| crystal | system | method | remark | transition level above valence band of 4H-SiC (0/-1) [eV] |
|---|---|---|---|---|
| interstitial O near the interface of SiO2 on 4H-SiC(1-100) | 5.5 Å into the 4H-SiC from interface 2, bonded to 1 C + 1 Si at charge 0, bonded to 4 Si at charge -2 | HISS | one site in one model; one charge is only metastable; the same calculation in HSE06 missed its lab check | 3.99 |